Simulation summary

- the reaction 2 MoOCl3(g) + 4 HI(g) → Mo(s) + MoO2Cl2(g) + 2 I2(g) + 4 HCl(g): ωB97M-V with measured sublimation enthalpies (remark: this method missed its lab check) ΔrH(298 K) -0.23 eV
- the reaction Ir(acac)3(g) + 9/2 CH3CH(CH3)OH(g) → Ir(s) + 9/2 CH3C(CH3)O(g) + 6 CH3CHO(g) + 3/2 C2H4(g), acac: acetylacetonate: ωB97M(2) with measured sublimation enthalpies (remark: the same calculation in ωB97M-V missed its lab check) ΔrH(298 K) 4.77 eV
- reaction Ru(CH2CHCHCH2)(PhEt)(g) + 13/2 HCHO(g) → Ru(s) + 6 C2H2(g) + 13/2 CO(g) + 17/2 H2(g), PhEt: ethylbenzene: ωB97M(2) with measured sublimation enthalpies (remark: the same calculation in ωB97M-V missed its lab check) ΔrH(298 K) 12.97 eV